According to r2SCAN+rVV10, C11H18N6 in P-1, triclinic has a NN C–H separation of 1.09 Å and a NN C–N separation of 1.29 Å.
At the r2SCAN+SOC level, CuIrS2 in P2/m shows a band gap Eg including spin-orbit coupling (r2SCAN) of 0.26 eV.
At the DFT-r2SCAN level, La4CoGa12 in Im-3m, cubic shows a V/N of 20 Å³/atom.
According to DFT-r2SCAN, YSc2MgCu4 in R-3m, rhombohedral has a ρλ figure of merit along the worst transport axis of 16.2 ×10⁻¹⁶ Ω m².